Simulation summary

| formula | system | functional | remark | result |
|---|---|---|---|---|
| β-Si3N4(0001) with 6.0 NH2 and 6.0 NH per nm² | etch step (*N)SnF3 + HCl(g) → *NH + SnClF3(g) (HCl breaking the last Sn-N back bond; once the site has reacted with 2 HF; Sn in place of the reacting Si atom; the site also has a dative bond to *NH; the site also has a dative bond to *NH2), 1.50 nm² cell | transition-state theory on HSE06-D3(BJ)//r2SCAN+rVV10 with a ωB97M-V cluster correction | r2SCAN+rVV10 missed its lab check on barriers; a higher saddle may lie on the way; the products lie above the transition state; the saddle covers only a later part of the step | log10 reaction rate (s⁻¹ per free site, from gas, 1 Torr, 250 °C) -2.6; log10 reaction rate (s⁻¹ per free site, from gas, 1 Torr, 600 °C) -0.7 |
| α-cristobalite SiO2(101) at a hydroxyl coverage of 4.9 nm⁻² (one OH per silanol Si) | reaction O-SiHMe2* + NH3 → O-SiMe2(NH2)* + H2 (co-reactant's ligand exchange; following O-H* + SiH2Me2 → O-SiHMe2* + H2; the grafted Si is bonded to one O of the surface), 1.63 nm² supercell | transition-state theory on rev-vdW-DF2//r2SCAN+rVV10 | r2SCAN+rVV10 missed its lab check on barriers | log10 reaction rate (s⁻¹ per free site, from the gas, 1 Torr, 100 °C) -8.0; log10 reaction rate (s⁻¹ per free site, from the gas, 1 Torr, 200 °C) -6.2; log10 reaction rate (s⁻¹ per free site, from the gas, 1 Torr, 300 °C) -5.1; log10 reaction rate (s⁻¹ per free site, from the gas, 1 Torr, 400 °C) -4.2; log_10 k(100 °C) for barrier crossing by the adsorbed reactant (k in s⁻¹) -6.8; log_10 k(200 °C) for barrier crossing by the adsorbed reactant (k in s⁻¹) -3.2 |
| otherwise H-terminated diamond (110) surface | reaction H(g) + NH2* → NH* + H2(g) (abstraction by a radical) at a surface C atom, co-adsorbed H on an adjacent C, slab supercell with 1.07 nm² surface area per side | transition-state theory on HSE06-D3(BJ)//r2SCAN+rVV10 with a ωB97M-V cluster correction | r2SCAN+rVV10 missed its lab check on barriers | base-10 logarithm of the per-site rate (s⁻¹, per free site) of barrier crossing from the gas at 1 Torr and 700 °C 3.2; base-10 logarithm of the per-site rate (s⁻¹, per free site) of barrier crossing from the gas at 1 Torr and 900 °C 3.4; base-10 logarithm of the per-site rate (s⁻¹, per free site) of barrier crossing from the gas at 1 Torr and 1100 °C 3.6 |
| Ge(100)-(2×1):F with one F per dimer atom | etch step (*Ge)2(*GeF)GeF + H2O(g) → (*Ge)2(*GeF)Ge(OH) + HF(g) (H2O replacing F), 1.28 nm² surface cell | transition-state theory on RPBE//r2SCAN+rVV10 | r2SCAN+rVV10 missed its lab check on barriers | log10 reaction rate (s⁻¹ per free site, from gas, 1 Torr, 25 °C) -7.9; log10 reaction rate (s⁻¹ per free site, from gas, 1 Torr, 250 °C) -3.7; log10 reaction rate (s⁻¹ per free site, from gas, 1 Torr, 600 °C) -1.4; log10 of the forward rate constant (s⁻¹) at 25 °C, starting from the adsorbed reactant 0.4 |
| sixfold-coordinated site on ScF3(100) | ligand transfer F* + SiCl4 → Cl* + SiFCl3, which hands Cl to a top Sc atom (originally bonded to 6 F), 1.62 nm² surface cell | transition-state theory on r2SCAN+rVV10 | this method missed its lab check on barriers | log10 of the rate per empty site in s⁻¹ for gas-phase reactant at 1 Torr crossing the barrier at 150 °C 4.1; log10 of the rate per empty site in s⁻¹ for gas-phase reactant at 1 Torr crossing the barrier at 250 °C 3.4; log10 of the rate per empty site in s⁻¹ for gas-phase reactant at 1 Torr crossing the barrier at 350 °C 3.0; base-10 logarithm of the forward rate constant in s⁻¹ at 150 °C, with the adsorbed state as the initial state 8.1; base-10 logarithm of the forward rate constant in s⁻¹ at 250 °C, with the adsorbed state as the initial state 8.8; base-10 logarithm of the forward rate constant in s⁻¹ at 350 °C, with the adsorbed state as the initial state 9.2 |
| otherwise clean InAs(001)-β2(2×4) | reaction AsH3(g) + CH3* → AsH2* + CH4(g) (exchange with a surface group; the molecule's H atom bonds to the surface group's C atom, and the rest of the molecule stays on the surface) at a surface In atom at the trench's edge, a neighbouring As bears H, 2.96 nm² cell | transition-state theory on HSE06-D3(BJ)//r2SCAN+rVV10 | not checked against measurements | base-10 logarithm of the per-site rate (s⁻¹, per free site) of barrier crossing from the gas at 1 Torr and 400 °C -0.7; base-10 logarithm of the per-site rate (s⁻¹, per free site) of barrier crossing from the gas at 1 Torr and 550 °C -0.2; base-10 logarithm of the per-site rate (s⁻¹, per free site) of barrier crossing from the gas at 1 Torr and 700 °C 0.2; base-10 logarithm of the rate constant (s⁻¹) at 400 °C, with the adsorbed state as the initial state 4.3; base-10 logarithm of the rate constant (s⁻¹) at 550 °C, with the adsorbed state as the initial state 5.7; base-10 logarithm of the rate constant (s⁻¹) at 700 °C, with the adsorbed state as the initial state 6.6 |
| Si0.5Ge0.5(100)-(2×1):H (one H per dimer atom) | etch step (*Ge)2(*SiH)Ge• + CCl4(g) → (*Ge)2(*SiH)GeCl + CCl3(g) (the dangling bond taking Cl from CCl4), 1.22 nm² surface cell | transition-state theory on HSE06-D3(BJ)//r2SCAN+rVV10 | this method missed its lab check on barriers; one random arrangement of the alloy; semilocal DFT tends to lower or remove radicals' barriers | log10 reaction rate (s⁻¹ per free site, from gas, 1 Torr, 250 °C) 4.5; log10 reaction rate (s⁻¹ per free site, from gas, 1 Torr, 600 °C) 3.8; log10 of the forward rate constant (s⁻¹) at 25 °C, starting from the adsorbed reactant 11.2; log10 of the forward rate constant (s⁻¹) at 250 °C, starting from the adsorbed reactant 11.9; log10 of the forward rate constant (s⁻¹) at 600 °C, starting from the adsorbed reactant 12.2 |
| hydroxylated wurtzite ZnO(0001) surface with a bridging OH density of 5.6 nm⁻² | reaction O-Sn(NMe2)3* + H2O → O-Sn(NMe2)2(OH)* + HNMe2 (co-reactant's ligand exchange; following O-H* + Sn(NMe2)4 → O-Sn(NMe2)3* + HNMe2; the grafted Sn is bonded to one O and one OH of the surface), 1.08 nm² surface cell | transition-state theory on HSE06-D3(BJ)//r2SCAN+rVV10 | r2SCAN+rVV10 missed its lab check on barriers; a higher saddle may lie on the way; the barrier may be largely the molecule's release from another site; the polar slab has an unscreened field | base-10 logarithm of the per-site rate (s⁻¹, per free site) of barrier crossing from the gas at 1 Torr and 300 °C 1.6; base-10 logarithm of the per-site rate (s⁻¹, per free site) of barrier crossing from the gas at 1 Torr and 400 °C 1.7; base-10 logarithm of the rate constant (s⁻¹) at 100 °C, with the adsorbed state as the initial state -3.3; base-10 logarithm of the rate constant (s⁻¹) at 200 °C, with the adsorbed state as the initial state 0.3; base-10 logarithm of the rate constant (s⁻¹) at 300 °C, with the adsorbed state as the initial state 2.7; base-10 logarithm of the rate constant (s⁻¹) at 400 °C, with the adsorbed state as the initial state 4.3 |
| Si(100)-(2×1):H (one H per dimer atom) | reaction Si-H* + AlCl3 → Si-Cl* + AlHCl2 (ligand's swap with surface hydrogen), 1.18 nm² supercell | transition-state theory on HSE06-D3(BJ)//r2SCAN+rVV10 with a ωB97M-V cluster correction | not checked against measurements; the products lie above the transition state | log10 reaction rate (s⁻¹ per free site, from the gas, 1 Torr, 100 °C) -0.5; log10 reaction rate (s⁻¹ per free site, from the gas, 1 Torr, 200 °C) -0.1; log10 reaction rate (s⁻¹ per free site, from the gas, 1 Torr, 300 °C) 0.2; log10 reaction rate (s⁻¹ per free site, from the gas, 1 Torr, 400 °C) 0.4; log_10 k(100 °C) for barrier crossing by the adsorbed reactant (k in s⁻¹) 0.3; log_10 k(200 °C) for barrier crossing by the adsorbed reactant (k in s⁻¹) 2.8 |
| unmodified (001) face of monoclinic-phase ZrO2 | etch step CH2F2(g) → CH2F (on 1 O and 1 Zr) + F (on 2 Zr), with the surface's Zr-O parted (CH2F2 breaking its C-F bond), 1.07 nm² surface cell | transition-state theory on ωB97M-V//r2SCAN+rVV10 | not checked against measurements; the surface is metastable, as it has a lower form | log10 of the rate per empty site in s⁻¹ for gas-phase reactant at 1 Torr crossing the barrier at 250 °C -3.2; log10 of the rate per empty site in s⁻¹ for gas-phase reactant at 1 Torr crossing the barrier at 600 °C -1.1; base-10 logarithm of the forward rate constant in s⁻¹ at 25 °C, with the adsorbed state as the initial state -7.8; base-10 logarithm of the forward rate constant in s⁻¹ at 250 °C, with the adsorbed state as the initial state 0.8; base-10 logarithm of the forward rate constant in s⁻¹ at 600 °C, with the adsorbed state as the initial state 5.5 |
| 4H-SiC(0001) with 1 ML H (one per top Si) | reaction Si-H* + AlMe3 → Si-AlMe2* + CH4 (ligand exchange on a hydrogen-ended surface), 0.98 nm² supercell | transition-state theory on rev-vdW-DF2//r2SCAN+rVV10 | not checked against measurements; on the hexagonally stacked one of this polytype's two terraces | log10 reaction rate (s⁻¹ per free site, from the gas, 1 Torr, 100 °C) -16.4; log10 reaction rate (s⁻¹ per free site, from the gas, 1 Torr, 200 °C) -13.0; log10 reaction rate (s⁻¹ per free site, from the gas, 1 Torr, 300 °C) -10.8; log10 reaction rate (s⁻¹ per free site, from the gas, 1 Torr, 400 °C) -9.2; log_10 k(100 °C) for barrier crossing by the adsorbed reactant (k in s⁻¹) -8.7; log_10 k(200 °C) for barrier crossing by the adsorbed reactant (k in s⁻¹) -4.4 |
| (10-10)-oriented AlN functionalized with a single NH2 at every surface Al site and a single H at every surface N site | reaction N-AlH2(NMe3)* + NH3 → N-AlH(NH2)(NMe3)* + H2 (co-reactant's ligand exchange; following N-H* + AlH3(NMe3) → N-AlH2(NMe3)* + H2; the grafted Al is bonded to one N and two NH2 of the surface), 0.93 nm² supercell | transition-state theory on rev-vdW-DF2//r2SCAN+rVV10 | r2SCAN+rVV10 missed its lab check on barriers | log10 reaction rate (s⁻¹ per free site, from the gas, 1 Torr, 100 °C) -1.8; log10 reaction rate (s⁻¹ per free site, from the gas, 1 Torr, 200 °C) -1.0; log10 reaction rate (s⁻¹ per free site, from the gas, 1 Torr, 300 °C) -0.5; log10 reaction rate (s⁻¹ per free site, from the gas, 1 Torr, 400 °C) -0.1; log_10 k(100 °C) for barrier crossing by the adsorbed reactant (k in s⁻¹) 3.8; log_10 k(200 °C) for barrier crossing by the adsorbed reactant (k in s⁻¹) 5.5 |
| unmodified (001) face of monoclinic-phase WO3 | etch step NF3(g) → F (on 1 W) + NF2 (on 1 O) (NF3 breaking its N-F bond), 1.08 nm² surface cell | transition-state theory on ωB97M-V//r2SCAN+rVV10 | not checked against measurements | log10 of the rate per empty site in s⁻¹ for gas-phase reactant at 1 Torr crossing the barrier at 25 °C -14.6; log10 of the rate per empty site in s⁻¹ for gas-phase reactant at 1 Torr crossing the barrier at 250 °C -7.8; log10 of the rate per empty site in s⁻¹ for gas-phase reactant at 1 Torr crossing the barrier at 600 °C -4.0; base-10 logarithm of the forward rate constant in s⁻¹ at 25 °C, with the adsorbed state as the initial state -10.1; base-10 logarithm of the forward rate constant in s⁻¹ at 250 °C, with the adsorbed state as the initial state -0.4; base-10 logarithm of the forward rate constant in s⁻¹ at 600 °C, with the adsorbed state as the initial state 4.7 |
| clean Ge(001)-2×1 | reaction SiH3CH3(g) → SiH2CH3* + H* (dissociative adsorption; SiH2CH3 goes to the P atom and H to the Ge atom) at the two atoms of one dimer (bare Ge and bare P), 2.56 nm² cell | transition-state theory on rev-vdW-DF2//r2SCAN+rVV10 | r2SCAN+rVV10 missed its lab check on barriers | base-10 logarithm of the per-site rate (s⁻¹, per free site) of barrier crossing from the gas at 1 Torr and 300 °C -0.1; base-10 logarithm of the per-site rate (s⁻¹, per free site) of barrier crossing from the gas at 1 Torr and 400 °C 0.1; base-10 logarithm of the per-site rate (s⁻¹, per free site) of barrier crossing from the gas at 1 Torr and 500 °C 0.3; base-10 logarithm of the rate constant (s⁻¹) at 300 °C, with the adsorbed state as the initial state 8.1; base-10 logarithm of the rate constant (s⁻¹) at 400 °C, with the adsorbed state as the initial state 8.6; base-10 logarithm of the rate constant (s⁻¹) at 500 °C, with the adsorbed state as the initial state 9.1 |
| β-Ga2O3(010) terminated by 5.8 singly coordinated and 5.8 bridging OH per nm² | reaction O-H* + SiCl4 → O-SiCl3* + HCl (first ligand exchange), 1.37 nm² supercell | transition-state theory on rev-vdW-DF2//r2SCAN+rVV10 | r2SCAN+rVV10 missed its lab check on barriers; a higher saddle may lie on the way | log10 reaction rate (s⁻¹ per free site, from the gas, 1 Torr, 100 °C) 3.4; log10 reaction rate (s⁻¹ per free site, from the gas, 1 Torr, 200 °C) 2.8; log10 reaction rate (s⁻¹ per free site, from the gas, 1 Torr, 300 °C) 2.5; log10 reaction rate (s⁻¹ per free site, from the gas, 1 Torr, 400 °C) 2.3 |
| amorphous Al2O3 with 7.2×10¹⁴ F atoms/cm² | ligand transfer F* + Zn(C2H5)2 → C2H5* + ZnF(C2H5), which hands C2H5 to a top Al atom (originally bonded to 2 O and 2 F), 1.11 nm² surface cell | transition-state theory on r2SCAN+rVV10 | this method missed its lab check on barriers; one patch of a glass that a learned potential made; the products lie above the transition state; the surface is metastable, as it has a lower form | log10 of the rate per empty site in s⁻¹ for gas-phase reactant at 1 Torr crossing the barrier at 150 °C 2.9; log10 of the rate per empty site in s⁻¹ for gas-phase reactant at 1 Torr crossing the barrier at 250 °C 2.3; log10 of the rate per empty site in s⁻¹ for gas-phase reactant at 1 Torr crossing the barrier at 350 °C 1.9; base-10 logarithm of the forward rate constant in s⁻¹ at 150 °C, with the adsorbed state as the initial state 6.5; base-10 logarithm of the forward rate constant in s⁻¹ at 250 °C, with the adsorbed state as the initial state 7.6; base-10 logarithm of the forward rate constant in s⁻¹ at 350 °C, with the adsorbed state as the initial state 8.4 |
| surface-fluorinated monoclinic HfO2(-111) (F coverage: 18.3 atoms/nm²) | ligand transfer F* + SiCl(CH3)3 → Cl* + SiF(CH3)3, which hands Cl to a top Hf atom (originally bonded to 5 F and 3 O), 1.31 nm² surface cell | transition-state theory on RPBE//r2SCAN+rVV10 | r2SCAN+rVV10 missed its lab check on barriers; a lower path may exist; a surface atom is also pulled from its site; the starting site has a lower form; the surface is metastable, as it has a lower form | log10 of the rate per empty site in s⁻¹ for gas-phase reactant at 1 Torr crossing the barrier at 150 °C -26.3; log10 of the rate per empty site in s⁻¹ for gas-phase reactant at 1 Torr crossing the barrier at 250 °C -21.3; log10 of the rate per empty site in s⁻¹ for gas-phase reactant at 1 Torr crossing the barrier at 350 °C -17.9 |
| Ge(001)-(2×1) with all other surface sites capped by H | reaction SiH3Cl(g) → SiH3* + Cl* (dissociative adsorption; SiH3 goes to the Ge atom and Cl to the Sn atom) at the two atoms of one dimer (bare Ge and bare Sn), 2.56 nm² surface cell | transition-state theory on HSE06-D3(BJ)//r2SCAN+rVV10 | r2SCAN+rVV10 missed its lab check on barriers; a lower path may exist | base-10 logarithm of the per-site rate (s⁻¹, per free site) of barrier crossing from the gas at 1 Torr and 300 °C 0.6; base-10 logarithm of the per-site rate (s⁻¹, per free site) of barrier crossing from the gas at 1 Torr and 400 °C 0.8; base-10 logarithm of the per-site rate (s⁻¹, per free site) of barrier crossing from the gas at 1 Torr and 500 °C 1.0; base-10 logarithm of the rate constant (s⁻¹) at 300 °C, with the adsorbed state as the initial state 6.3; base-10 logarithm of the rate constant (s⁻¹) at 400 °C, with the adsorbed state as the initial state 7.3; base-10 logarithm of the rate constant (s⁻¹) at 500 °C, with the adsorbed state as the initial state 7.9 |
| bare anatase TiO2(001) | etch step CF3I(g) → CF3 (on 1 O and 1 Ti) + I (on 1 Ti), with the surface's Ti-O parted (CF3I breaking its C-I bond), 1.28 nm² cell | transition-state theory on ωB97M-V//r2SCAN+rVV10 | not checked against measurements; the surface is metastable, as it has a lower form | log10 of the rate per empty site in s⁻¹ for gas-phase reactant at 1 Torr crossing the barrier at 250 °C -12.2; log10 of the rate per empty site in s⁻¹ for gas-phase reactant at 1 Torr crossing the barrier at 600 °C -6.5; base-10 logarithm of the forward rate constant in s⁻¹ at 25 °C, with the adsorbed state as the initial state -23.4; base-10 logarithm of the forward rate constant in s⁻¹ at 250 °C, with the adsorbed state as the initial state -7.9; base-10 logarithm of the forward rate constant in s⁻¹ at 600 °C, with the adsorbed state as the initial state 0.4 |
| ZnF2(110) | ligand transfer F* + SOCl2 → Cl* + SOFCl, which hands Cl to a top Zn atom (originally bonded to 5 F), 1.65 nm² surface cell | transition-state theory on r2SCAN+rVV10 | this method missed its lab check on barriers; a lower path may exist; the products lie above the transition state | log10 of the rate per empty site in s⁻¹ for gas-phase reactant at 1 Torr crossing the barrier at 250 °C 2.9; log10 of the rate per empty site in s⁻¹ for gas-phase reactant at 1 Torr crossing the barrier at 350 °C 2.6; base-10 logarithm of the forward rate constant in s⁻¹ at 150 °C, with the adsorbed state as the initial state 2.8; base-10 logarithm of the forward rate constant in s⁻¹ at 250 °C, with the adsorbed state as the initial state 4.8; base-10 logarithm of the forward rate constant in s⁻¹ at 350 °C, with the adsorbed state as the initial state 6.1 |
| clean GaAs(111)A-(2×2) surface | reaction Ga(CH3)3(g) → Ga(CH3)2* + CH3* (dissociative adsorption; Ga(CH3)2 goes to the As atom and CH3 to the Ga atom) at two bonded surface atoms (bare Ga and bare As), 1.66 nm² surface cell | transition-state theory on HSE06-D3(BJ)//r2SCAN+rVV10 | r2SCAN+rVV10 missed its lab check on barriers | base-10 logarithm of the per-site rate (s⁻¹, per free site) of barrier crossing from the gas at 1 Torr and 400 °C 3.7; base-10 logarithm of the per-site rate (s⁻¹, per free site) of barrier crossing from the gas at 1 Torr and 550 °C 2.8; base-10 logarithm of the per-site rate (s⁻¹, per free site) of barrier crossing from the gas at 1 Torr and 700 °C 2.3; base-10 logarithm of the rate constant (s⁻¹) at 400 °C, with the adsorbed state as the initial state 10.5; base-10 logarithm of the rate constant (s⁻¹) at 550 °C, with the adsorbed state as the initial state 10.6; base-10 logarithm of the rate constant (s⁻¹) at 700 °C, with the adsorbed state as the initial state 10.7 |
| otherwise bare InN(10-10) | reaction In(CH3)3(g) + NH2* → NH(In(CH3)2)* + CH4(g) (exchange with a surface group; the two bonds swap partners) at a surface In atom, co-adsorbed H on an adjacent N, slab supercell with 1.61 nm² surface area per side | transition-state theory on RPBE//r2SCAN+rVV10 | not checked against measurements; other bonds change too; the surface rearranged as it relaxed | base-10 logarithm of the per-site rate (s⁻¹, per free site) of barrier crossing from the gas at 1 Torr and 400 °C -5.9; base-10 logarithm of the per-site rate (s⁻¹, per free site) of barrier crossing from the gas at 1 Torr and 550 °C -4.9; base-10 logarithm of the per-site rate (s⁻¹, per free site) of barrier crossing from the gas at 1 Torr and 700 °C -4.1 |
| Ge(001)-(2×1) with all other surface sites capped by H | reaction SiH2Cl2(g) → SiH2Cl* + Cl* (dissociative adsorption; SiH2Cl goes to the Ge atom and Cl to the B atom) at the two atoms of one dimer (bare Ge and bare B), 2.56 nm² surface cell | transition-state theory on RPBE//r2SCAN+rVV10 | r2SCAN+rVV10 missed its lab check on barriers | base-10 logarithm of the per-site rate (s⁻¹, per free site) of barrier crossing from the gas at 1 Torr and 300 °C -5.0; base-10 logarithm of the per-site rate (s⁻¹, per free site) of barrier crossing from the gas at 1 Torr and 400 °C -4.0; base-10 logarithm of the per-site rate (s⁻¹, per free site) of barrier crossing from the gas at 1 Torr and 500 °C -3.3 |
| amorphous Ta2O5 with 4.7 OH groups per square nanometer | reaction O-Ta(NtBu)(NEt2)2* + H2O → O-Ta(NtBu)(NEt2)(OH)* + HNEt2 (co-reactant's ligand exchange; following O-H* + Ta(NtBu)(NEt2)3 → O-Ta(NtBu)(NEt2)2* + HNEt2; the grafted Ta is bonded to one O of the surface), 1.27 nm² surface cell | transition-state theory on HSE06-D3(BJ)//r2SCAN+rVV10 | r2SCAN+rVV10 missed its lab check on barriers; one patch of a glass that a learned potential made; the starting surface has a lower form | base-10 logarithm of the per-site rate (s⁻¹, per free site) of barrier crossing from the gas at 1 Torr and 300 °C 4.8; base-10 logarithm of the per-site rate (s⁻¹, per free site) of barrier crossing from the gas at 1 Torr and 400 °C 4.4; base-10 logarithm of the rate constant (s⁻¹) at 100 °C, with the adsorbed state as the initial state 9.2; base-10 logarithm of the rate constant (s⁻¹) at 200 °C, with the adsorbed state as the initial state 10.0; base-10 logarithm of the rate constant (s⁻¹) at 300 °C, with the adsorbed state as the initial state 10.5; base-10 logarithm of the rate constant (s⁻¹) at 400 °C, with the adsorbed state as the initial state 10.9 |